Task: estimate the r²SCAN result for Rh2AgSn4 [R-3m].
Answer: rigidity modulus 33.0 GPa, E 88.9 GPa, Poisson's ratio σ 0.35, D_calc 8.82 g/cm3, hydrostatic bulk modulus 96.8 GPa and Ranganathan–Ostoja-Starzewski anisotropy index 0.47